orthorhombic In3Au2Y (Pmc21) was studied in DFT-r2SCAN, where its number of 5p electrons per indium atom in filled states equals 2.2 and its occupied In 5p band center relative to the Fermi level equals -3.52 eV.
Within DFT-r2SCAN, tetragonal GaRh2LaAs (P4/nmm) is found to have a number of 4s electrons per gallium atom in filled states of 1.1, an occupied Ga 4s band center relative to the Fermi level of -6.71 eV, a number of 4p electrons per gallium atom in filled states of 2.0, an occupied Ga 4p band center relative to the Fermi level of -3.05 eV, a number of 4s electrons per arsenic atom in filled states of 1.5 and an occupied As 4s band center relative to the Fermi level of -12.06 eV.
Within DFT-r2SCAN, Ti3NiIr2InAl2 (Amm2) is found to have a number of 3d electrons per titanium atom in filled states of 2.8, an occupied Ti 3d band center relative to the Fermi level of -2.32 eV, a number of 3d electrons per nickel atom in filled states of 8.9, an occupied Ni 3d band center relative to the Fermi level of -2.34 eV, a number of 5d electrons per iridium atom in filled states of 8.0 and an occupied Ir 5d band center relative to the Fermi level of -3.46 eV.
Within DFT-r2SCAN, orthorhombic Zn3Sc2La3 (Immm) is found to have a number of 3d electrons per zinc atom in filled states of 9.9 and an occupied Zn 3d band center relative to the Fermi level of -7.19 eV.
Within r2SCAN+rVV10, tetragonal In2RbCsBr8 (I-4) is found to have a number of 5p electrons per indium atom in filled states of 1.4, a number of 4p electrons per bromine atom in filled states of 5.5 and a VBM-referenced center of mass of the occupied Br 4p partial DOS of -1.01 eV.
Within DFT-r2SCAN, AgCuCr4Se8 (F-43m) is found to have a number of 4d electrons per silver atom in filled states of 9.7, an occupied Ag 4d band center relative to the Fermi level of -4.00 eV, a number of 3d electrons per copper atom in filled states of 9.7, an occupied Cu 3d band center relative to the Fermi level of -2.12 eV, a number of 3d electrons per chromium atom in filled states of 4.8 and an occupied Cr 3d band center relative to the Fermi level of -2.06 eV.
orthorhombic Ga8Rh3Ho3 (Immm) was studied in DFT-r2SCAN, where its number of 5d electrons per holmium atom in filled states equals 2.1, its occupied Ho 5d band center relative to the Fermi level equals -2.69 eV, its number of 4d electrons per rhodium atom in filled states equals 8.4, its occupied Rh 4d band center relative to the Fermi level equals -2.63 eV, its number of 4s electrons per gallium atom in filled states equals 1.0 and its occupied Ga 4s band center relative to the Fermi level equals -6.99 eV.
Eu3NbO6 (P21/c) was studied in DFT-r2SCAN, where its number of 5d electrons per europium atom in filled states equals 0.9, its VBM-referenced center of mass of the occupied Eu 5d partial DOS equals -4.94 eV, its number of 4f electrons per europium atom in filled states equals 6.7, its VBM-referenced center of mass of the occupied Eu 4f partial DOS equals -0.46 eV, its number of 4d electrons per niobium atom in filled states equals 2.5 and its VBM-referenced center of mass of the occupied Nb 4d partial DOS equals -6.10 eV.
tetragonal GaIr2Li4Si (P-4m2) was studied in DFT-r2SCAN, where its number of 5d electrons per iridium atom in filled states equals 8.4, its occupied Ir 5d band center relative to the Fermi level equals -2.69 eV, its number of 4s electrons per gallium atom in filled states equals 1.3, its occupied Ga 4s band center relative to the Fermi level equals -7.14 eV, its number of 4p electrons per gallium atom in filled states equals 2.5 and its occupied Ga 4p band center relative to the Fermi level equals -3.18 eV.
Within DFT-r2SCAN, monoclinic AgPtSr5 (P21/m) is found to have a number of 5d electrons per platinum atom in filled states of 9.6, an occupied Pt 5d band center relative to the Fermi level of -2.88 eV, a number of 4d electrons per silver atom in filled states of 9.9 and an occupied Ag 4d band center relative to the Fermi level of -5.03 eV.
monoclinic Ce2Cs5F12 (C2/m) was studied in r2SCAN+U, where its number of 2p electrons per fluorine atom in filled states equals 5.6 and its occupied F 2p band center relative to the Fermi level equals -4.05 eV.
Within DFT-r2SCAN, cubic Ga6FeLa2 (Fm-3m) is found to have a number of 5d electrons per lanthanum atom in filled states of 2.4, an occupied La 5d band center relative to the Fermi level of -2.63 eV, a number of 4f electrons per lanthanum atom in filled states of 0.2, an occupied La 4f band center relative to the Fermi level of -1.61 eV, a number of 3d electrons per iron atom in filled states of 6.6 and an occupied Fe 3d band center relative to the Fermi level of -3.05 eV.